Computed values

Q: What does r2SCAN give for orthorhombic CoWGe (space group Pnma, no. 62)?
A: The D(E) averaged from about 0.4 eV below to about 0.4 eV above E_F is 0.643 states/eV per atom.

Task: estimate the MS-PBEl result for WSe2 (space group P-6m2) (at 1.5 GPa).
Answer: m_e* 0.50 m_0